First-principles data

evGW0 from r2SCAN predicts that monoclinic CdZnP$_2$O$_7$ (C2) has an E$_g$^dir (evGW₀) of 7.46 eV.